We ran r2SCAN on S solute atom at the [001] symmetric tilt Σ5 (310) grain boundary in face-centred cubic Ir (one segregated atom for every 0.94 nm² of boundary) (remark: this method missed its lab check) and found that its solute binding energy at the most stable site relative to a substitutional site in bulk Ir, negative if bound is -2.06 eV.